DFT results

Q: What does MACE-MPA-0+D3(BJ) (machine-learned potential) give for ordered Ta₀.₂₅Nb₀.₇₅N (Pmm2, #25)?
A: The shear modulus (Hill average) is 170.0 GPa, the Young's modulus (Hill average) is 445.4 GPa, the Poisson's ratio (Hill average) is 0.310, the longitudinal speed of sound in a polycrystal is 7.875 km/s, the transverse speed of sound in a polycrystal is 4.134 km/s and the elastic Debye temperature is 623.5 K.

Q: What does PET-OMat-S (machine-learned potential) give for PbSn₉ (C2, #5)?
A: The shear modulus (Hill average) is 12.76 GPa and the Young's modulus (Hill average) is 34.77 GPa.

Q: What does PET-MAD-S 1.6+D3(BJ) (machine-learned potential) give for ordered Ge₂.₅Si₀.₅N₄ (F4̄3m, #216)?
A: The shear modulus (Hill average) is 189.4 GPa, the Young's modulus (Hill average) is 458.1 GPa, the elastic constant C11 is 430.8 GPa, the elastic constant C12 is 178.9 GPa, the elastic constant C44 is 248.9 GPa and the Poisson's ratio (Hill average) is 0.209.

Q: What does PET-OMat-S (machine-learned potential) give for ordered SnTe₀.₇₅Se₀.₂₅ (R3m, #160)?
A: The shear modulus (Hill average) is 17.48 GPa, the Young's modulus (Hill average) is 43.99 GPa, the elastic constant C11 is 58.96 GPa, the elastic constant C12 is 16.76 GPa, the elastic constant C13 is 22.48 GPa and the elastic constant C33 is 36.61 GPa.